PBE+D3(BJ) run on Mo3TiSe4Te4 (space group P3m1, no. 156), +2% (0001) biaxial strain finished: a-axis lattice constant = 3.476 Å, lattice constant c = 26.02 Å, volumetric mass density = 7.086 g/cc, nearest-neighbor distance averaged over all atoms = 2.624 Å, minimum first-shell distance around Se = 2.524 Å, distance from selenium to the furthest atom in its first coordination sphere = 2.573 Å
PBE run on Ni3Fe5 (space group Cmmm, no. 65), +2.4% (100) biaxial strain finished: average DOS within approximately ±0.2 eV of the Fermi level = 1.167 states/eV per atom, spin polarization around the Fermi energy = 15.09 %, maximum atom-resolved spin moment = 2.175 μ_B
LDA run on NiPtFe2 (space group Pmmm, no. 47) finished: total magnetic moment per atom = 1.59 μB per atom
PBE run on fluorite-type SnO2 (remark: without LO-TO splitting) finished: highest Γ-point phonon frequency = 493 cm⁻¹; vs measured: SnO2 (rutile, P42/mnm): highest zone-centre phonon 776 cm⁻¹ (single crystal, B2g, Raman)
PBE+U run on FeCr2F9 (space group Cmcm, no. 63) finished: maximum atom-resolved spin moment = 4.430 μ_B
LAK run on ordered Sn0.25Si0.75C (space group P3m1, no. 156), +3% (0001) biaxial strain finished: E_strain = 30.40 meV per atom, mean biaxial stress (tension positive) = 13.00 GPa
r2SCAN run on HgNaBr2 (space group R-3m, no. 166) finished: formation energy per atom = -0.99 eV atom⁻¹
GFN1-xTB (tight binding) run on ordered W0.25Mo0.75S2 (space group Cm, no. 8), [001] axis strained uniaxially by +1% (remark: doubtful: it relaxed to a cell whose proportions differ from the given one's by over 8%) finished: theoretical smallest direct gap = 1.240 eV